First-principles data

formula; symmetry; case; theory; remark; substitution energy [eV]
hexagonal intermetallic TiPtGa; P63/mmc, no. 194; substitutional zirconium on the titanium site (Zr_Ti), 1-in-12 replacement; DFT (PBEsol); -; -0.16
rhombohedral Pd3AuSn2Sb6 (palladium gold tin antimonide); R-3, no. 148; substitutional silver on the palladium site (Ag_Pd), 1-in-6 replacement; BLYP; doubtful: it includes the strain energy of another functional's geometry; 1.20